Calculated properties

A struck As lattice atom in GaAs (F-43m) (bonded to 4 Ga, 144-atom cell at 0 K, kicked about 3° off [100], 52° from pointing at a bonded neighbour, on a line that passes 1.9 Å from the Ga atom 4.3 Å ahead, one trajectory after a recoil of 13.1 eV) was studied in r2SCAN (remark: not checked against measurements), where its stored defect energy after relaxation equals 7.61 eV.

Within RPBE on r2SCAN geometries, a struck Si lattice atom in SiC (P6_3mc) (4H polytype, on one of the polytype's inequivalent sites, bonded to 4 C, 192-atom cell at 0 K, kicked along [0 1 -1 0.21], 68° from pointing at a bonded neighbour, on a line that passes 1.7 Å from the Si atom 2.6 Å ahead, one trajectory after a recoil of 24.8 eV) (remark: not checked against measurements) is found to have a stored defect energy after relaxation of 13.93 eV.

A recoiling Si atom in SiO2 (α-quartz structure, bonded to 4 O, 180-atom cell at 0 K, kicked about 3° off the line of one of its bonds, towards that neighbour, 3° from pointing at a bonded neighbour, 109° from the c axis, on a line that passes 0.1 Å from the O atom 1.6 Å ahead, one trajectory after a recoil of 29.7 eV) was studied in r2SCAN (remark: not checked against measurements), where its stored defect energy after relaxation equals 9.00 eV.

Within r2SCAN, a struck Al lattice atom in AlN (P6_3mc) (wurtzite structure, bonded to 4 N, 192-atom cell at 0 K, kicked along [0.91 -0.22 -0.69 -1], 48° from pointing at a bonded neighbour, on a line that passes 0.9 Å from the N atom 4.3 Å ahead, one trajectory after a recoil of 42.8 eV) (remark: not checked against measurements) is found to have a stored defect energy after relaxation of 11.44 eV.

A struck Ge lattice atom in Ge (Fd-3m) (bonded to 4 Ge, 144-atom cell at 0 K, kicked about 3° off [111], 3° from pointing at a bonded neighbour, on a line that passes 0.1 Å from the Ge atom 2.5 Å ahead, one trajectory after a recoil of 11.9 eV) was studied in RPBE on r2SCAN geometries (remark: not checked against measurements), where its stored defect energy after relaxation equals 4.44 eV.

A recoiling C atom in C (Fd-3m) (bonded to 4 C, 184-atom cell at 0 K, kicked along [-0.04 -0.73 1], 35° from pointing at a bonded neighbour, on a line that passes 0.4 Å from the C atom 2.5 Å ahead) was studied in r2SCAN molecular dynamics (remark: not checked against measurements), where its stored energy of the relaxed damage for a recoil energy of 27.1 eV equals 7.43 eV, its stored energy of the relaxed damage for a recoil energy of 29.7 eV equals 7.43 eV and its stored energy of the relaxed damage for a recoil energy of 61.6 eV equals 19.04 eV.

A struck N lattice atom in Si3N4 (β-Si3N4 structure, off the threefold axes, bonded to 3 Si, 182-atom cell at 0 K, kicked along [-0.28 -0.4 0.68 1], 27° from pointing at a bonded neighbour, on a line that passes 0.5 Å from the N atom 2.8 Å ahead, one trajectory after a recoil of 27.1 eV) was studied in RPBE on r2SCAN geometries (remark: not checked against measurements), where its stored defect energy after relaxation equals 9.45 eV.

A struck N lattice atom in Si2N2O (sinoite structure, axes c < b < a, bonded to 3 Si, 200-atom cell at 0 K, kicked along [0.34 0.45 -1], 51° from pointing at a bonded neighbour, on a line that passes 1.3 Å from the Si atom 1.1 Å ahead, one trajectory after a recoil of 17.2 eV) was studied in HSE06 on r2SCAN geometries (remark: not checked against measurements), where its stored defect energy after relaxation equals 9.96 eV.

A recoiling Ge atom in SiGe (F-43m) (bonded to 4 Si, 144-atom cell at 0 K, kicked about 3° off [100], 52° from pointing at a bonded neighbour, on a line that passes 1.8 Å from the Si atom 4.2 Å ahead, one trajectory after a recoil of 17.2 eV) was studied in r2SCAN (remark: not checked against measurements), where its stored defect energy after relaxation equals 6.85 eV.

Within r2SCAN molecular dynamics, a struck O lattice atom in Al2O3 (corundum structure, bonded to 4 Al, 190-atom cell at 0 K, kicked about 3° off the line of one of its bonds, towards that neighbour, 3° from pointing at a bonded neighbour, 120° from the c axis, on a line that passes 0.1 Å from the Al atom 1.9 Å ahead) (remark: not checked against measurements) is found to have a stored energy of the relaxed damage for a recoil energy of 42.8 eV of 6.00 eV.

A struck Hf lattice atom in HfO2 (monoclinic baddeleyite structure, axes a < b < c, β = 99°, bonded to 7 O, 192-atom cell at 0 K, kicked along [1 0.27 -0.19], 39° from pointing at a bonded neighbour, on a line that passes 0.9 Å from the O atom 4.3 Å ahead, one trajectory after a recoil of 11.9 eV) was studied in PBEsol on r2SCAN geometries (remark: not checked against measurements), where its stored defect energy after relaxation equals 2.77 eV.